Compound, Symmetry, Theory, Density [g/cm3], E_hull (compound itself excluded from the hull) [meV/atom], Cohesion energy [eV per atom], experiment
InSe, P-3m1, r²SCAN+rVV10, 5.47, -37, 3.32, "InSe (phase not stated): density = 5560 kg/m³, or 5.56 g/cm³"